Within PBE, a neutral As vacancy in AuCoAs2 (P-3m1) (36-atom cell) is found to have a DOS within ~0.4 eV of EF of 0.692 states/eV per atom.
Nb substituting for V in Ta2V3Mn (R-3m) (1 in 12) was studied in PBEsol, where its DOS within ~0.4 eV of EF equals 0.634 states/eV per atom.
stannite-type CFTSe was studied in r²SCAN, where its DOS within ~0.4 eV of EF equals 0.216 states/eV per atom and its maximum atom-resolved spin moment equals 3.279 Bohr magnetons.
Within r²SCAN, a substitutional As impurity at the S site (AsS) in hexagonal TaWS2Se2 (P-6m2, #187) (25% As-doped) is found to have a DOS within ~0.4 eV of EF of 0.430 states/eV per atom.